Simulation summary

phonons alone in PBEsol, at 300 K predicts that CaBeAl3 (I4mm) has an electron mean free path λ (300 K) of 22.9 nm.
phonons alone in PBEsol, at 300 K predicts that Li2ZnSi (P63/mmc) has an electron mean free path λ (300 K) of 22.2 nm.
phonons alone in PBEsol, at 300 K predicts that InY3N (Pm-3m, cubic) has an electron mean free path λ (300 K) of 10.8 nm.
phonons alone in PBEsol, at 300 K predicts that PtSr2H4 (I4/mmm, tetragonal) has an electron mean free path λ (300 K) of 9.4 nm.